Crystal  Case  Theory  Remark  Ga 2p BE shift vs. mean Ga BE of the defect-free film [eV]
amorphous InGaZnO4 quenched at 270 K/ps  Ga atom (neighbours O at 1.88, 1.88, 1.93, 1.99 and 2.02 Å; nearest metal Ga at 2.86 Å), quenched structure 4, no defects  r2SCAN ΔSCF  not checked against measurements; a learned potential made the glass  0.26
amorphous Ga2O3  Ga atom (neighbours O at 1.87, 1.89, 2.01 and 2.04 Å; H at 1.65 Å; nearest metal Ga at 2.79 Å; 1.65 Å from the defect) at an O vacancy holding one H (charge +1; as H on metal; the missing O was bonded to 3 Ga; nearest metals Ga at 1.8 Å, Ga at 2.0 Å, Ga at 2.9 Å, Ga at 3.0 Å and Ga at 3.4 Å)  HSE06 ΔSCF on r2SCAN geometries  not checked against measurements; a learned potential made the glass; without the cell's charged background, about 0.2 eV higher per unit of positive charge  0.05